LiBiO3 (Pccn): calculated and measured properties

Band gap
- calculated, r2SCAN+rVV10: 0.78 eV
- calculated, G0W0 with spin-orbit coupling: 1.81 eV
- calculated, HSE06: 1.60 eV
- calculated, r2SCAN0: 2.86 eV
- calculated, r2SCANh: 1.53 eV
- calculated, HSE06 with spin-orbit coupling: 1.64 eV
- calculated, r2SCAN: 0.72 eV
- lab: 1.7 eV (optical gap, diffuse reflectance)
- lab: 1.63 eV
- lab: 1.8 eV (optical gap, diffuse reflectance)